Computed values

clean β-Si3N4(0001) surface, surface N atom (bonded to 3 Si; 0.4 Å below the adsorbate-free surface's top heavy atom; N-Si 1.72 to 1.90 Å; one of 2 alike) beside reacted SF6 (split into F2S (on N) and 4 × F (on Si)), at a coverage of 0.67/nm² / r2SCAN ΔSCF on r2SCAN+rVV10 geometries (remark: its lab check passed, but had no case like this; the surface is metastable, as it has a lower form; other products may be lower) / N 1s core ionization energy (relative to the vacuum level of the surface with no adsorbate, calibrated using one experimental peak): 402.40 eV / N 1s CLS relative to the substrate component: -0.24 eV / initial-state component of the N 1s binding energy shift with respect to the substrate line: -0.14 eV / N 1s core-level shift from the substrate line (final-state part only): -0.10 eV
zinc-blende GaAs (#216), point defect Mn_Ga, charge -1, spin 5/2, about Td symmetry, nucleus: Ga with 4 As at 2.44 to 2.46 Å, 8.03 Å from the atom with the most spin, mean of 12 alike / r2SCAN on HSE06 geometries / net spin within the atom's Voronoi cell: 0.002 electrons
surface step RuCl2(CO)3* + H* → RuCl(CO)3* + HCl* on the Al-terminated RuAl(100) surface carrying 13.0 preadsorbed H per nm², in-plane cell area 1.07 nm² / rev-vdW-DF2 (remark: this method missed its lab check on clean surfaces' barriers; only an estimate, as no saddle converged; the clean surface's value is doubtful) / ETS(covered) − ETS(clean), both relative to the gas phase: 0.05 eV
Mg on Ga's site with added H near the interface of Si3N4 on the polar faces of Al0.25Ga0.75N, depth 3.1 Å in Al0.25Ga0.75N from interface 1 between metal-polar (0001) Al0.25Ga0.75N and Si3N4 / r2SCAN meta-GGA (remark: one site in one model; its depth differs with its charge; this method missed its lab check) / r(N-H) at charge 0: 1.024 Å / harmonic N-H bond-stretching frequency, q = 0: 3378 cm⁻¹ / anharmonic N-H stretch wavenumber, charge state 0: 3219 cm⁻¹ / harmonic N-D stretch wavenumber at charge state 0: 2468 cm⁻¹ / anharmonic N-deuterium stretching vibrational frequency in the 0 charge state: 2383 cm⁻¹
adsorbed CH3C(CH2)NCCH3 → adsorbed CH3CNC(CH2)CH2 + adsorbed H on θ-CuAl2(101) with Al/Cu termination / rev-vdW-DF2 (remark: not checked against measurements) / reaction energy at infinite separation of the adsorbed species: 0.20 eV
bixbyite In2O3 (#206), (Va_In–Mg_In) defect complex, on In bonded to 6 O at 2.18 Å on average and In bonded to 6 O at 2.19 Å on average, magnetization 3 μB per cell at charge +1 and 2 μB per cell at charge 0 / HSE06 hybrid DFT (remark: the same atoms are lower as another defect; such energies were too low in their lab check) / Eem for electron capture at q = +1 (vertical, if radiative): 0.79 eV / vertical optical transition energy for electron ionization at q = 0: 2.59 eV
amorphous InZnO_x (In/Zn = 5/1), O atom (bonded to 3 In and 1 Zn; 2.79 Å from the defect) at interstitial H (charge +1; as a hydroxyl; nearest metals In at 2.6 Å, In at 2.7 Å, In at 2.8 Å, In at 2.9 Å and In at 3.1 Å) / LAK on r2SCAN geometries (remark: such values missed their lab check; a learned potential made the glass) / C_Q (e²qQ/h) of ¹⁷O: -2.08 MHz
the sublimation Sn3(Me)6S3(s) → Sn3(Me)6S3(g), molecular crystal, space group P43212, 4 formula units per primitive cell / rev-vdW-DF2 (remark: this method missed its lab check on differences between like compounds; probably too high, as the crystal has no thermal expansion or disorder) / ΔS_sub(298 K, 1 bar): 239 J/(mol K)
wurtzite AlN (#186), (Va_N–Be_Al) defect complex, -1 charge state, S = 1/2, symmetry close to Cs / DD-PBE0 on HSE06 geometries / net unpaired spin on all aluminum atoms combined: 0.71 electrons / net unpaired spin on all beryllium atoms combined: 0.01 electrons / net unpaired spin on all nitrogen atoms combined: 0.28 electrons
a Ga dangling bond (backed by three N) with added SH near the interface of SiO2 on the polar faces of Al0.25Ga0.75N, 0.6 Å into the Al0.25Ga0.75N from interface 1, the metal face, (0001), of Al0.25Ga0.75N against SiO2 / HISS (remark: one site in one model; the site was built around H, so may be tight; a lower structure may be missing; the passivant also bonds to other atoms; the passivant doesn't stay bonded at the defect; the defect moves or rebonds away from this site; its depth differs with its charge; not checked against measurements) / binding energy (positive if bound) relative to a free SH radical, charge +1 before and after: 0.82 eV
CH3CC adsorbed on the Hf/N termination of HfN(100) / optB88-vdW//rev-vdW-DF2 (remark: the same calculation in rev-vdW-DF2 missed its lab check) / ΔEf [CH4(g)/H2(g) reference]: 3.35 eV
monoclinic ZrO2 (#14), (Va_O–Al_Zr) defect complex, charge +2, spin 1/2, on the O site with 3 Zr at a mean 2.09 Å, about C1 symmetry, nucleus: O with 1 Al at 1.86 Å and 1 Zr at 2.15 Å, with the most spin / PBEsol on HSE06 geometries / isotropic part of the ¹⁷O hyperfine tensor: -28.0 MHz / electron–nuclear dipolar coupling constant T for ¹⁷O (A∥ = A_iso + 2T): -96.8 MHz / eQV_zz/h at the ¹⁷O nucleus: -8.87 MHz / net spin within the atom's Voronoi cell: 0.642 electrons
dissociation of adsorbed SiH2I2 into adsorbed SiHI2 and adsorbed H on Si-terminated MnP-type RhSi(011) (axes b < a < c) precovered with 12.6 Si atoms/nm², in-plane cell area 1.58 nm² / rev-vdW-DF2 (remark: not checked against measurements; the search may have missed a lower arrangement of the layer) / reaction energy at infinite separation of the adsorbed species: -0.80 eV
anatase TiO2(001) hydroxylated to 4.7 terminal OH groups/nm², surface O atom (bonded to Ti, and to Si of the adsorbate; accepting an H bond from O; 0.1 Å above the adsorbate-free surface's top heavy atom) beside the adsorbed product of the step O-H* + SiH3(NiPr2) → O-SiH3* + HNiPr2, at a coverage of 0.78/nm² / HSE06 ΔSCF on r2SCAN+rVV10 geometries (remark: its lab check passed, but had no case like this; the real surface's full reconstruction is left out; the product may have lower forms) / O 1s core ionization energy (relative to the vacuum level of the surface with no adsorbate, calibrated using one experimental peak): 536.64 eV / O 1s CLS relative to the substrate component: 0.88 eV
rutile cell of 16 TiO2 formula units with 1 Ti replaced with Lu and 1 H inserted interstitially, energetically most favorable arrangement found, stress-free (P1), referred to the ideal rutile cell with a ≤ b / DFT-LDA (remark: not checked against measurements; the rutile cell can't hold a distortion that may lower it; the cell is polar, so this may be a frozen ferroelectric's response; undoped rutile TiO2 comes out much too soft; includes local shifts around the defects) / ionic polarisation using formal charges: 4.7 μC cm⁻²
Ru(0001), with a full layer of H in fcc hollows, band of the in-plane vibration of H bonded to three Ru (the lower in wavenumber of 2 such; 26 modes per cell), in-plane cell area of 1.0 nm² / rev-vdW-DF2 (remark: not checked against measurements) / IR intensity per cell with the field normal to the surface: 0.1 km/mol
scission of surface-bound Rh(CH2CHCH2)(CO)2 into surface-bound Rh(CO)2 and CH2CHCH2 on Rh(211) predosed with O to 7.5 atoms/nm², in-plane cell area 1.07 nm² / rev-vdW-DF2 (remark: this method missed its lab check on clean surfaces' barriers; the layer rearranges into a higher form than its reference, and a lower one may exist; it binds differently on the clean surface; the clean surface's value is doubtful) / ETS(covered) − ETS(clean), both relative to the gas phase: 2.10 eV
cubic Sc2O3 (#206), point defect K_i / r2SCAN meta-GGA / nearest-neighbour distance dNN of K (neighbour: O), charge 0: 2.31 Å
β-ZrF4 (100) surface, ligand transfer F* + TiCl4 → Cl* + TiFCl3, which hands Cl to a top Zr atom (originally bonded to 6 F; already with 1 Cl in place of as many F), surface area of 1.54 nm² per cell / r2SCAN+rVV10 (remark: this method missed its lab check on barriers; a higher saddle may lie on the way; a lower path may exist) / activation energy from the adsorbed state: 0.86 eV / energy of the transition state relative to the isolated reactants: 0.08 eV / transition-state energy relative to the adsorbed products: 0.43 eV / overall barrier including desorption (largest rise from any state to a later one): 1.05 eV
Ta-site Na in amorphous Ta50Si20N30, site average / r2SCAN meta-GGA (remark: not checked against measurements; a learned potential made the glass; only 2 sites gave a value; sites were chosen for an easy hop of the host's atom) / Eb(solute–V_Ta), neighbouring pair, positive for attraction: 0.37 eV
an intermediate of the gas-phase ligand exchange MoHCp(CO)3 + AlCl3 → MoHCl(CO)3 + AlCpCl2, singlet, with both the old and the new bonds / r2SCAN-D4//ωB97X-D3(BJ) (remark: not checked against measurements) / enthalpy relative to the separated reactants at 298 K: 10.4 kJ/mol
hydroxylated α-cristobalite SiO2(101) (single silanols, 4.9 OH/nm²), band of the Si-O stretch of OH bonded to Hf and Si (one mode per cell) at the reacting site after the step O-HfCl3* + MeOH → O-HfCl2(OMe)* + HCl (earlier: HfCl4 binds at O-H and loses Cl as HCl), in-plane cell area of 1.6 nm² / rev-vdW-DF2 (remark: such values missed their lab check in r2SCAN+rVV10; the product may have lower forms) / harm. freq.: 810 cm⁻¹
corundum-type Ga2O3, vacant Ga lattice site, in the q = -3 charge state / HSE06 (partly with r2SCAN force constants) + T-matrix (remark: not checked against measurements; the defect's scattering is probably a little low; a charged defect's resonance can depend on the cell's size; the change in the bonds probably reaches beyond the atoms calculated; a lower structure may have been missed; this charge state may not be the stable one) / ν_res, lowest resonant scattering frequency of phonons, sharp or broad, from phase shifts: 3.3 THz
a-In–Ga–Zn–O with cation ratio In:Ga:Zn = 4:2:3, Zn atom (neighbours O at 1.92, 2.00 and 2.06 Å; H at 1.64 Å; nearest metal Zn at 2.98 Å; 1.64 Å from the defect) at an O vacancy holding one H (charge -1; as H on metal; the missing O was bonded to 2 In and 2 Zn; nearest metals In at 1.7 Å, In at 2.1 Å, Zn at 2.3 Å, Zn at 2.3 Å and In at 3.2 Å) / HSE06 ΔSCF on r2SCAN geometries (remark: not checked against measurements; a learned potential made the glass; metals trap two of the electrons, and in HSE06 such forms are almost never as stable as charge +1; without the cell's charged background, about 0.2 eV higher per unit of positive charge) / core-electron binding energy shift ΔCEBE of Zn 2p from the Zn mean in the defect-free film: -0.05 eV
ZnF2 (110) surface, ligand transfer F* + Hacac → acac* + HF, which hands acac to a top Zn atom (originally bonded to 5 F), surface area of 1.65 nm² per cell / transition-state theory on HSE06-D3(BJ)//r2SCAN+rVV10 (remark: r2SCAN+rVV10 missed its lab check on barriers; a lower path may exist; the products lie above the transition state) / log10 of the surface reaction rate constant in s⁻¹ at 150 °C, from the adsorbed state: 1.6 / log10 of the surface reaction rate constant in s⁻¹ at 250 °C, from the adsorbed state: 3.8 / log10 of the surface reaction rate constant in s⁻¹ at 350 °C, from the adsorbed state: 5.3
antiferrodistortive SrTiO3, point defect Mg_Ti, μ_tot(q = 0) = 0 μB, μ_tot(q = -1) = 1 μB, q = -1 in a metastable atomic configuration / DD-r2SCAN (remark: one charge is never the lowest (negative U); depends on the cell's size; may include a distortion of the host itself) / trap level Et − Ev (0/-): 0.95 eV / trap depth Ec − Et (0/-): 2.80 eV
[Cu(C5H7O2)2]⁻ dissolved in water, distorted trigonal planar, singlet, ligand bound by 1 C and 2 carbonyl O; ligand, in any protonation state: acetylacetonate / ωB97M-V/SMD//B3LYP-D4 with no outer waters / Cu IAO atomic charge: 0.79 e / mean intrinsic atomic orbital charge per acetylacetonate ligand: -0.89 e
Si₂Ge≡Ge• centre near the SiO2/relaxed Si0.25Ge0.75(001) interface, 0.9 Å into the Si0.25Ge0.75 from interface 1, total charge 0, reaction: Ge• + H2O → Ge-OH + H / RPBE (remark: one path at one site in one model; the released atom ends up bonded, not free; not checked against measurements) / forward barrier height: 0.93 eV
N2 on PF3/Ir(111) at a precoverage of 2.9 PF3/nm², in-plane cell area 1.03 nm² / RPBE//rev-vdW-DF2 (remark: the same calculation in rev-vdW-DF2 missed its lab check on clean surfaces) / adsorbate binding energy (negative = attractive): -0.14 eV / ΔE_ads relative to the clean surface (positive = weaker adsorption): 0.03 eV
c-BN, point defect Fe_i, net charge: -1, unpaired electrons: 1 / GGA-PBEsol (remark: from a small supercell, whose images affect the defect strongly; sensitive to a small gap between the defect's levels) / k_stretch(Fe–N) for the nearest N: 32.0 eV/Å² / k_stretch(Fe–B) for the 2 nearest B atoms: 18.6 eV/Å² / Fe–N stretching force constant for the 2nd to 3rd nearest N atoms: 18.1 eV/Å² / spring constant for stretching between iron and the 3rd closest boron atom: 13.8 eV/Å² / spring constant along the line from iron to the 4th closest nitrogen atom: 14.9 eV/Å² / spring constant along the line from iron to the 4th closest boron atom: 6.9 eV/Å²
reaction Co(tmeda)Cl2(g) + chd(g) → Co(s) + tmeda(g) + C6H6(g) + 2 HCl(g), chd: 1,3-cyclohexadiene, tmeda: tetramethylethylenediamine / RPBE//rev-vdW-DF2 (remark: this method missed its lab check, putting depositions too far uphill) / ΔE_elec of reaction: 0.23 eV / ΔG_rxn (200 °C, each gas at 1 bar): -1.29 eV / ΔG_rxn (300 °C, each gas at 1 bar): -1.54 eV / ΔG_rxn (400 °C, each gas at 1 bar): -1.80 eV
melt-quenched amorphous InGaZnO4 (quench rate 270 K/ps), In atom (bonded to 6 O; 3.01 Å from the defect) at interstitial H (charge +1; as a hydroxyl; nearest metals Zn at 2.3 Å, Zn at 2.5 Å, Ga at 2.7 Å, Ga at 3.0 Å and In at 3.0 Å) / LAK on r2SCAN geometries (remark: such values missed their lab check, which had only other elements; a learned potential made the glass) / ¹¹⁵In quadrupolar coupling constant C_Q: -193 MHz